DFT results

1. tetragonal Rb2OsO5 [I4mm], gap: HSE06: an index that was given by hand (remark: with an index that was given by hand) mask's difference in best focus between two pitches 15.9 nm, thickness for an optical density of 3 at 193 nm 210 nm, contrast of the mask's dense lines 99.9 %, film's refractive index n at 193 nm 1.96, film's extinction coefficient k at 193 nm 0.50
2. rhombohedral MgSn2As2 [R-3m]: r²SCAN+rVV10 density 5.76 g/cm³, energy above competing phases 38 meV/atom, cohesive energy 3.26 eV/atom, states at Fermi level 0.22 per eV per atom
3. triclinic Sn2Si2O7 [P-1]: HSE06 theoretical least direct gap 4.08 eV, theoretical band gap with spin-orbit coupling 4.03 eV
4. rhombohedral Ta2Al4C5 [R-3m]: r²SCAN shear modulus 153 GPa, Young's modulus 374 GPa
5. Ca3WO6 [P21/c]: r²SCAN+rVV10 magnetic moment 0.00 μB/atom
6. monoclinic PZN [Cm]: r²SCAN theoretical band gap 2.74 eV
7. trigonal Lu2MoO6 [P321]: r²SCANh electronic permittivity 4.58, lowest optical vibration at Γ 48 cm⁻¹, highest vibration at Γ, with the longitudinal shift 815 cm⁻¹
8. monoclinic Dy2VO5 [P2_1/c]: r²SCAN+U bulk modulus 121 GPa
9. Ca4Te3S [R3m], (10-17) surface: r²SCAN (remark: may be polar) surface energy 0.47 J/m2
10. cubic Os3Si7 [Im-3m]: r²SCAN, from the optical spectrum plasma energy of the free electrons 2.47 eV
11. monoclinic SrMgPd [P2_1/c]: r²SCAN density 4.73 g/cm³, energy above competing phases 36 meV/atom, cohesive energy 3.04 eV/atom, states at Fermi level 0.46 per eV per atom
12. half-Heusler ThNiSn: r²SCAN lattice thermal conductivity along a at 300 K by the Boltzmann equation in r2SCAN 6.58 W/(m K), lattice thermal conductivity along b at 300 K by the Boltzmann equation in r2SCAN 6.58 W/(m K), lattice thermal conductivity along c at 300 K by the Boltzmann equation in r2SCAN 6.58 W/(m K), free path beyond which half of the heat is carried at 300 K by the Boltzmann equation in r2SCAN 29.0 nm, mean lattice thermal conductivity with one isotope of each element at 300 K by the Boltzmann equation in r2SCAN 6.68 W/(m K), share of the heat-carrying phonons' scattering that is by four-phonon collisions at 300 K by the Boltzmann equation in r2SCAN 7.4 %